At the r2SCAN level, AgCrTe2(11-20) surface (R-3m) (5.9-Å-thick slab) shows a density of states within about 0.2 eV of the Fermi level of 0.235 states/eV per atom, a spin polarisation near the Fermi level of 97.59 % and a largest spin moment on one atom of 3.570 μB.
According to PET-OMAD-S (machine-learned potential), LaAu2(1 1 0) surface (Imma) (5.9-Å-thick slab) has a surface energy of 1.01 J/m².
According to PBEsol, a Rh_{V}^{0} center in V2RhC (P63/mmc) (supercell of 32 atoms) has a density of states within about 0.4 eV of the Fermi level of 0.720 states/eV per atom.
According to HSE06+D3, FeOCl-type ZrNI has a volume of 24.6 Å³ per atom.
According to HSE06, a Cs_{Ba} center (14-fold site) in Ba3Ag2 (R-3) (1 out of 18) has a substitution energy of 0.76 eV.
According to HSE06, a thin (11-20)-oriented layer of YHf2N3 (roughly 10 angstroms thick, using the ordered phase's crystallographic axes, outermost yttrium atoms replaced by scandium) has a calculated band gap of 0.00 eV.
According to r2SCAN, Ti4Zr2CoRh5 (I4/mmm) has a density of states within about 0.4 eV of the Fermi level of 0.692 states/eV per atom, a spin polarisation near the Fermi level of 19.29 % and a largest spin moment on one atom of 1.446 μB.
At the PBEsol level, TiPt5(1 0 0) surface (Cmmm) (7.7-Å-thick slab) shows a calculated band gap of 0.00 eV.
At the r2SCAN level, a thin (100)-oriented layer of TaCo2Ni (around 9 angstroms thick, outermost cobalt swapped out for copper) shows a net moment of 0.29 μB per atom.
According to WC, Sc2Cu2Hf2AsS7 (P21/m) (middle pair) (remark: doubtful: it includes the strain energy of another functional's geometry) has an interaction energy of the pair (negative for attraction) of -0.243 eV.
According to r2SCAN, Hf2GaN (R3m) has a volume of 15.4 Å³ per atom.
According to r2SCAN, the (11-20) surface of Pt3Ni4 (R-3m) (6.6 Å film) has a net moment of 0.62 μB per atom.